Simulation summary

Q: What does r2SCAN meta-GGA give for vacancy-mediated Au diffusion in TiSi (titanium silicide) (Pnma) (on the Ti site, paired with a V_Ti, axes b < c < a)?
A: The Bader charge on Au at the saddle point is -0.81 e, the Au magnetic moment at the saddle point is 0 Bohr magnetons, the V_rel (saddle point) is 8.2 Å^3, the minimum Au-Si distance at the transition state is 2.44 angstrom and the minimum Au-Ti distance at the transition state is 2.99 angstrom.